First-principles data

compound, system, theory, remark, "orders of magnitude in uptake-rate ratio, TiN(100) over SiO2, at 150 °C", "orders of magnitude in uptake-rate ratio, TiN(100) over SiO2, at 250 °C", "orders of magnitude in uptake-rate ratio, TiN(100) over SiO2, at 350 °C"
bare TiN(100) versus amorphous SiO2 with 4.1 OH per nm², "initial uptake of bis(tert-butylimido)bis(dimethylamido)molybdenum after the inhibitor aniline (100 Pa; a full layer wherever it stays), precursor at 10 Pa", transition-state theory on r2SCAN+rVV10 (no better than guessing on published processes), "this method missed its lab check on sticking probabilities; first steps on ideal surfaces, not a film's selectivity; one patch of a glass that a learned potential made; the slab has a lower form; this approach missed its lab check on selectivity; uptake on SiO2 may be too high; uptake on TiN(100) may be too low", -68.8, -57.8, -50.3